{"compound": "Ca4AgZn3", "space_group": "Pmm2", "method": "DFT-r2SCAN", "L* value": 87, "color coordinate a*": -1, "b* coordinate in CIELAB colour space": 5, "C*": 5}
{"compound": "CoCrV", "space_group": "P4/nmm, No. 129", "method": "DFT-r2SCAN", "avg. Im ε_inter for λ from 800 to 2500 nm": 35}
{"compound": "RhCs3O3", "space_group": "Cmcm, No. 63", "method": "r2SCAN+rVV10 shifted to the HSE06 gap", "index of refraction for a-polarized light (589 nm)": 2.06, "refractive index for 589 nm light polarised parallel to the b-axis": 2.02, "refractive index at 589 nm for light polarized along c": 1.91}
{"compound": "Pt2Ni6Cr", "space_group": "C2/m, No. 12", "method": "DFT-r2SCAN", "density of states at the Fermi energy including spin-orbit interaction [per eV per atom]": 0.96, "SOC-corrected cohesive energy [eV per atom]": 4.65}
{"compound": "Cr5KS8", "space_group": "C2/m, No. 12", "method": "DFT-r2SCAN", "potassium electric field gradient (V_zz) [×10²¹ V/m²]": 1.99, "potassium electric field gradient (EFG) asymmetry parameter": 0.71, "modulus of the potassium nuclear quadrupole coupling e²Qq/h [MHz]": 2.90, "highest pure quadrupole resonance frequency of potassium [MHz]": 1.57}
{"compound": "TiK2At6", "space_group": "Fm-3m, No. 225", "method": "DFT-HSE06", "calculated smallest direct gap [eV]": 1.38, "calculated E_g (with SOC) [eV]": 0.97, "calculated smallest same-k valence-to-conduction gap with SOC [eV]": 1.00}
{"compound": "Pt12Ni6Mn", "space_group": "R-3, No. 148", "method": "DFT-r2SCAN", "volume [Å³ per atom]": 14.0}
{"compound": "SnAuAg2Te4", "space_group": "I-42m, No. 121", "method": "r2SCAN+rVV10", "Ag 4d projected DOS at the Fermi level (states/eV per Ag atom)": 0.20, "Au 5d projected DOS at the Fermi level (states/eV per Au atom)": 0.33, "Sn 5s projected DOS at the Fermi level (states/eV per Sn atom)": 0.015, "Sn 5p projected DOS at the Fermi level (states/eV per Sn atom)": 0.059, "Te 5s projected DOS at the Fermi level (states/eV per Te atom)": 0.006, "Te 5p projected DOS at the Fermi level (states/eV per Te atom)": 0.68}
{"compound": "In4Zr3Li", "space_group": "P4/mmm, No. 123", "method": "DFT-r2SCAN", "formation energy from the elements [eV per atom]": -0.41}
{"compound": "WK5O6", "space_group": "C2/m, No. 12", "method": "DFT-r2SCAN", "volume [Å³ per atom]": 17.0}
{"compound": "Ga4Ni4Ca", "space_group": "P42/nmc, No. 137", "method": "DFT-r2SCAN", "dip position in the reflection spectrum [nm]": 430, "reflectance at the local minimum of the reflection spectrum [%]": 39}
{"compound": "Co4Fe3Ge2", "space_group": "P-3m1, No. 164", "method": "DFT-r2SCAN", "germanium electric field gradient (V_zz) [×10²¹ V/m²]": 0.30, "germanium electric field gradient (EFG) asymmetry parameter": 0.00, "modulus of the germanium nuclear quadrupole coupling e²Qq/h [MHz]": 1.44, "highest pure quadrupole resonance frequency of germanium [MHz]": 0.241}
{"compound": "Bi2Se2S", "space_group": "Pnma", "method": "r2SCAN+rVV10", "elastic tensor component C44 [GPa]": 32.3, "elastic tensor component C55 [GPa]": 25.2, "elastic tensor component C66 [GPa]": 3.6}
{"compound": "Zr2Ti3Al", "space_group": "P-62c", "method": "DFT-r2SCAN", "absorption cross section per unit volume of a small sphere in water from 400 to 700 nm [μm²/μm³]": 12, "absorption cross section per unit volume of a small sphere in water from 700 to 1350 nm [μm²/μm³]": 4.1}
{"compound": "AgSb5", "space_group": "Cmmm, No. 65", "method": "r2SCAN+rVV10", "L* value": 93, "color coordinate a*": 0.00, "b* coordinate in CIELAB colour space": -1, "C*": 1}
{"compound": "UY3Rb4Te8", "space_group": "R-3m, No. 166", "method": "r2SCAN+rVV10", "4p orbital population per Rb atom (occupied states)": 6.0, "Rb 4p-band center vs. VBM (occupied states) [eV]": -12.33, "4d orbital population per Y atom (occupied states)": 1.8, "6d orbital population per U atom (occupied states)": 2.0, "5f orbital population per U atom (occupied states)": 3.2, "U 5f-band center vs. VBM (occupied states) [eV]": -0.15}